Computed values

isotropic Eliashberg theory in r²SCAN predicts that CuBe3 [P63/mmc] has a Tc obtained from the isotropic Eliashberg equations with the r²SCAN functional of 1.1 K.
r²SCAN gives RbK7ZnSn [P3m1, #156] an average volume per atom of 64.0 Å3/atom.
r²SCAN+rVV10 gives Ce2O3(CO3) [Cmcm, #63] (no spin) a ΔHf of -2.86 eV per atom.
Boltzmann equation in PET-MAD, on a structure that the potential relaxed and DFT didn't gives aluminum orthophosphate [P3121, #152] (temperature: 300) a mean LTC at room temperature (phonon Boltzmann equation, machine-learned force field) of 3.24 W/mK, a lattice thermal conductivity (LTC) along the highest-LTC direction, MLFF-based BTE, 300 K of 4.27 W/mK, a lattice thermal conductivity along the least conductive direction at room temperature (BTE, machine-learned potential) of 2.73 W/mK, a κL,max/κL,min at room temperature (MLIP, BTE) of 1.57, a mean lattice contribution to the thermal conductivity at room temperature with all elements monoisotopic (Boltzmann equation, machine-learnt potential) of 3.24 W/mK and a mean ratio of phonon linewidth to phonon frequency at room temperature from the Boltzmann equation with MLIP force constants of 3.9 %.